DFT results

Formula & Space group & Functional & N–neighbour distance averaged over the 3 closest atoms [Å] & As–neighbour distance averaged over the 3 closest atoms [Å] \\
\hline
Si$_2$AsNO & P2$_1$ & hybrid DFT (HSE06) & 1.759 & 2.318 \\